Simulation summary

| Formula | Space group | Case | Theory | Remark | Result |
|---|---|---|---|---|---|
| HfTiGe | P-62m | (10-10) surface, 6.1 Å film | BEEF-vdW | - | work function 4.11 eV |
| monoclinic Ag<sub>2</sub>AsMn<sub>2</sub>S<sub>6</sub> | C2/m | (110) facet, t<sub>film</sub> = 5.1 Å | HSE | not the ground state; doubtful | electron affinity 5.60 eV |
| tetragonal As<sub>5</sub>BGa<sub>2</sub>In<sub>2</sub> | I-4m2 | C<sub>B</sub> defect, 1 of 5 replaced | PET-MAD-S 1.6 (machine-learned potential) | - | substitution energy 2.84 eV |
| monoclinic AsCd<sub>3</sub>I<sub>3</sub> | Pm | Zn<sub>Cd</sub> defect (site 3 of 3), 1 of 12 replaced | r²SCAN | - | substitution energy -0.03 eV |
| monoclinic HgMg<sub>2</sub>Te<sub>3</sub> | Cc | Ag<sub>Mg</sub> defect (site 1 of 2), 25% Ag-doped | HSE | - | calculated widest gap near the Fermi level 1.529 eV; calculated gap between filled and empty levels 0.000 eV |
| tetragonal tin monoxide | - | 2D form, 3 ML | LDA | - | cleavage energy 0.50 J/m² |
| cubic Al<sub>2</sub>CuRu | Fm-3m | Cd<sub>Al</sub> defect, 1 of 16 replaced | SOGGA | - | density of states within about 0.4 eV of the Fermi level 0.424 states/eV per atom |
| H4MnO2Br2 | C2/m | neutral Mn interstitial, 36-atom cell | r²SCAN | not the ground state | net spin moment of the cell 25 μB; largest spin moment on one atom 4.526 μB |